{"compound": "Cd2ZnSeTe2", "space_group": "P3m1", "system": "+1.5% biaxial strain in the (0001) plane", "method": "Stillinger-Weber (force field)", "remark": "without LO-TO splitting", "highest optical phonon frequency at Γ [cm^-1]": 265}
{"compound": "Mo₅Ge₃", "space_group": "I4/mcm", "system": "(001) in-plane biaxial strain of +0.8%", "method": "DFT-r2SCAN", "D(E) averaged from about 0.4 eV below to about 0.4 eV above EF [states/eV per atom]": 0.606, "strain energy Es [meV/atom]": 2.705, "mean biaxial stress (tension positive) [GPa]": 3.539}